First-principles data

When MgCu2O3 (P4mm) is calculated with DFT-LDA (remark: doubtful), the electronic density of states near the Fermi level (within about 0.4 eV) is 0.309 states/eV per atom. We ran vdW-DF-C09 on YSc4AlN6 (P4mm) (-2% biaxial strain in the (001) plane) (remark: doubtful: the average over energy may be far from the value at the Fermi level itself, and can even change the other way) and found that its electronic density of states near the Fermi level (within about 0.4 eV) is 0.032 states/eV per atom. When Ba4BiSb (Cmcm) is calculated with GGA-PBEsol, the electronic density of states near the Fermi level (within about 0.4 eV) is 0.553 states/eV per atom and the energy relative to the ordered I4mm structure is 0.572 meV atom⁻¹. We ran DFT-LDA on Co3NiSi8 (#65) and found that its electronic density of states near the Fermi level (within about 0.4 eV) is 0.263 states/eV per atom.